First-principles data

LuSi (#63)
functional: DFT (PBEsol)
remark: not checked against measurements
ballistic conductance per unit area across the (111) plane: 0.587 ×10¹⁵ S/m²
mean ballistic G/A, averaged over all planes: 0.484 ×10¹⁵ S/m²

monoclinic HfO2 (P21/c), Pb on Hf's site, net spin 0 μB at charge 0 and 1 μB at charge -1
functional: DD-r²SCAN
remark: one charge is never the lowest (negative U); the host also self-traps holes; such values missed their lab check
vertical luminescence energy for valence-band hole capture, initial defect charge -1: 2.60 eV
vertical optical ionization energy, hole to the valence band, initial charge state 0: 5.06 eV